First-principles data

At the r²SCAN level, RbTlPdF3Br (space group Pm) shows a shortest Rb–X distance (X in the first shell) of 2.811 angstrom and a longest center-to-vertex distance in the Rb coordination polyhedron of 2.929 angstrom.

According to HSE, monoclinic AuNaRb₃ICl₂ (space group #6) (under +0.75% shear between [100] and [010]) has a shortest Rb–X distance (X in the first shell) of 3.236 angstrom and a longest center-to-vertex distance in the Rb coordination polyhedron of 3.687 angstrom.

According to r²SCAN, monoclinic Au₂RbCsTe₂Se₄ (space group #5) has a shortest Rb–X distance (X in the first shell) of 3.526 angstrom and a longest center-to-vertex distance in the Rb coordination polyhedron of 4.001 angstrom.

According to r²SCAN, monoclinic InNaRb₂I₄ (space group #10) has a shortest Rb–X distance (X in the first shell) of 3.605 angstrom and a longest center-to-vertex distance in the Rb coordination polyhedron of 3.735 angstrom.